Measurements on InN (P63mc) find a = 3.53, c = 5.69 Å.
Q: What does AM05 give for wurtzite indium nitride?
A: The lattice constant a is 3.538 Å and the lattice constant c is 5.713 Å.

Experiment gives Li2S (Fm-3m) a = 5.708 Å (antifluorite).
Q: What does LAK give for antifluorite lithium sulfide?
A: The lattice constant a is 5.691 Å.